Simulation summary

| compound | symmetry | case | method | result |
|---|---|---|---|---|
| Ge2Sc | Cmcm | Cu in dilute solid solution | r2SCAN meta-GGA | ΔH_sol(Cu on Ge site) 0.58 eV; solution energy of Cu on the Ge site at saturation 0.92 eV; misfit volume of substitutional copper on the germanium sublattice -3.6 Å³; solute–vacancy binding energy of Cu substituting for Ge -0.15 eV |
| AgPt4Tb(001) slab | Cmmm | slab: large | RPBE | adsorption energy of atomic sulfur at the GGA-RPBE level -1.676 eV |
| Al7HfO48Ta16 | Fmmm | - | r2SCAN meta-GGA | total magnetic moment per atom 0.01 μB/atom |
| Ag3BiTe4(011) slab | P-1 | - | r2SCAN+rVV10 | surface energy per unit area 0.40 J/m^2 |